Task: estimate the DFT (r2SCAN) result for an Y4RuNi3(110) slab (space group P4/mmm) (film thickness 4.7 Å).
Answer: surface energy σ 1.20 J/m2